Computed values

Q: What does MS-B86bl give for a (110)-oriented monoclinic BaAgInP₂ surface (space group C2/m) (8.1 Å slab)?
A: The electron affinity is 2.22 eV.